Cd1 In2 O6 Zn2 (R3m) by DFT (PBEsol) -> single-crystal elastic constant C13 92.79 GPa, single-crystal elastic constant C33 204.8 GPa, single-crystal elastic constant C44 30.95 GPa, isotropic Poisson ratio (VRH) 0.379, aggregate compressional wave velocity V_P 5.395 km s⁻¹, polycrystalline shear wave velocity 2.384 km s⁻¹
Pb3 S2 Se1 (I4/mmm), pressurized to 2 GPa by DFT (PBEsol) (remark: doubtful: the gap is so narrow that the bands may be crossed or inverted) -> theoretical E_g 0.0 eV
ZrGe5Ta2C2 (I4/mmm) by DFT (PBEsol) -> density of states within about 0.4 eV of the Fermi energy 0.707 states/eV per atom, frequency of the highest optical mode at Γ in the computed cell 948.5 cm⁻¹
Fe1 Mn2 Os1 Si8 (I4/mmm) by PET-OMat-S (machine-learned potential) -> Debye temperature Θ_D from the average sound velocity 559.3 K
Cd1 Sb2 Sr2 (Cmc21) by MS0 -> formation energy from the elements -0.9 eV/atom
Bi1 I6 Li2 Na1 (R3) by DFT (PBEsol) (remark: without LO-TO splitting) -> highest-frequency Γ mode without LO–TO splitting 222 cm⁻¹
ZnSbS3 (C2/m) by PET-MAD-S 1.6+D3(BJ) (machine-learned potential) -> bulk modulus K 28 GPa
SnTeS4 (P2/m) by PBEsol on HSE06 bands + spin-orbit coupling -> direction-averaged μ_e at 300 K 56.68 cm²/Vs, orientation-averaged mobility of holes at 300 K 16.39 cm²/Vs
ZrTaPt (P4/nmm) by DFT (r2SCAN) -> formation energy from the elements -0.5 eV/atom
O4 Rb2 Te1 (I4/mmm) by r2SCAN0 -> theoretical lowest direct bandgap 4.718 eV
Mg2CdZnO4 (I-42m) by hybrid DFT (HSE06) -> theoretical E_g 3.0 eV
Al1 Mo2 (P-3m1) by DFT (PBEsol) -> mean atomic volume 15 Å3/atom